Simulation summary

| Formula | Space group | Method | Result |
|---|---|---|---|
| cubic Mn3Pt12Ga | No. 229 | DFT (r2SCAN) | theoretical density 17.88 g cm⁻³; energy above the convex hull of competing phases 13 meV/atom; atomisation energy per atom 5.54 eV/atom; density of states at the Fermi energy 0.77 per eV per atom |
| monoclinic Y6C2N | No. 12 | DFT (r2SCAN) | theoretical density 4.71 g cm⁻³; energy above the convex hull of competing phases 21 meV/atom; atomisation energy per atom 5.67 eV/atom; density of states at the Fermi energy 0.56 per eV per atom |
| monoclinic C2Cl4F2 | No. 12 | r2SCAN+D4 | theoretical density 2.15 g cm⁻³; energy above the convex hull of competing phases 44 meV/atom |
| orthorhombic Mg5Rh6Ge | No. 71 | DFT (r2SCAN) | theoretical density 7.78 g cm⁻³; energy above the convex hull of competing phases -10 meV/atom; atomisation energy per atom 4.34 eV/atom; density of states at the Fermi energy 0.36 per eV per atom |
| monoclinic As2SeS2 | No. 14 | r2SCAN+rVV10 | theoretical density 4.04 g cm⁻³; energy above the convex hull of competing phases 20 meV/atom; atomisation energy per atom 3.15 eV/atom |
| PrAgSb2 | P4/nmm | DFT (r2SCAN) | theoretical density 7.79 g cm⁻³; energy above the convex hull of competing phases -60 meV/atom; density of states at the Fermi energy 0.18 per eV per atom |
| tetragonal Ag2MgSiTe4 | No. 82 | DFT (r2SCAN) | theoretical density 5.17 g cm⁻³; energy above the convex hull of competing phases 6 meV/atom; atomisation energy per atom 2.99 eV/atom |
| Zn3SbBr3 | Pm | rev-vdW-DF2 | theoretical density 4.34 g cm⁻³; energy above the convex hull of competing phases 41 meV/atom |
| tetragonal GaPbSb | No. 107 | r2SCAN+rVV10 | theoretical density 8.48 g cm⁻³; energy above the convex hull of competing phases 268 meV/atom; atomisation energy per atom 2.85 eV/atom; density of states at the Fermi energy 0.48 per eV per atom |
| Y3VO6 | Ia-3 | r2SCAN+U+rVV10 | theoretical density 5.04 g cm⁻³; energy above the convex hull of competing phases 104 meV/atom |
| Ta2PdAl3 | P63/mmc | DFT (r2SCAN) | theoretical density 9.88 g cm⁻³; energy above the convex hull of competing phases -49 meV/atom; atomisation energy per atom 5.71 eV/atom; density of states at the Fermi energy 0.29 per eV per atom |
| tetragonal Fe5IrSi2 | No. 115 | DFT (r2SCAN) | theoretical density 9.40 g cm⁻³; energy above the convex hull of competing phases 11 meV/atom; atomisation energy per atom 5.27 eV/atom |
| orthorhombic GeO | No. 19 | DFT (r2SCAN) | theoretical density 4.77 g cm⁻³; energy above the convex hull of competing phases 190 meV/atom; atomisation energy per atom 4.53 eV/atom |
| orthorhombic YPdAu2 | No. 59 | DFT (r2SCAN) | theoretical density 13.00 g cm⁻³; energy above the convex hull of competing phases 3 meV/atom; atomisation energy per atom 4.58 eV/atom; density of states at the Fermi energy 0.34 per eV per atom |
| monoclinic LiWP2O7 | No. 5 | r2SCAN+U | theoretical density 4.86 g cm⁻³; energy above the convex hull of competing phases 14 meV/atom |
| rhombohedral Hg5Te4S | No. 160 | HSEsol | theoretical density 7.99 g cm⁻³; energy above the convex hull of competing phases 29 meV/atom |